Simulation summary

r²SCAN run on CaF2 (Fm-3m), P on F's site finished: P–F nearest-neighbour bond length for charge +6 = 1.61 Å, Δr(P) from the lattice site, q = +6 = 0.01 Å, P–F nearest-neighbour bond length for charge +4 = 1.66 Å, Δr(P) from the lattice site, q = +4 = 1.96 Å, P–F nearest-neighbour bond length for charge +2 = 1.75 Å, Δr(P) from the lattice site, q = +2 = 0.22 Å